First-principles data

crystal, symmetry, theory, remark, result
orthorhombic HfWO4, No. 65, PET-OMat-S (machine-learned potential), doubtful: it relaxed to a cell whose proportions differ from the given one's by over 8%; without LO-TO splitting, top optical phonon 738 cm-1
monoclinic SnPbGe3Si3, No. 6, GAM, -, volume 26.4 Å³/atom